Computed values

MAX-phase GaTi$_2$C, isolated Ge solute atom
functional: DFT-PBEsol
heat of solution of Ge on C's site: 1.92 eV
heat of solution of Ge on C's site at saturation: 3.33 eV
change of volume by one atom of Ge on C's site: 13.4 Å³